First-principles data

PBEsol predicts that La3CoC3 (space group #123) has a formation energy per atom of 0.1 eV atom⁻¹.
r²SCAN+rVV10 predicts that Ge2WSe7 (space group #3) has a formation energy per atom of -0.3 eV atom⁻¹.
r²SCAN+rVV10 gives RhVS3 (space group #156) a formation energy per atom of -0.8 eV atom⁻¹.
r2SCAN predicts that NaLi3N (space group #227) has a formation energy per atom of -0.1 eV atom⁻¹.